- amorphous indium gallium zinc oxide with an atomic ratio of In:Ga:Zn = 1:2:1, In atom (neighbours O at 2.07, 2.08, 2.08, 2.10 and 2.63 Å; nearest metal Ga at 2.97 Å; 2.81 Å from the defect) at interstitial H (charge +1; as a hydroxyl; nearest metals Ga at 2.3 Å, Ga at 2.4 Å, In at 2.8 Å, Ga at 2.9 Å and In at 3.0 Å): r2SCAN ΔSCF (remark: not checked against measurements; a learned potential made the glass; includes a lasting rearrangement of the glass; without the cell's charged background, about 0.2 eV higher per unit of positive charge) core-level In 3d binding-energy shift (relative to its element's mean in the defect-free film) 0.52 eV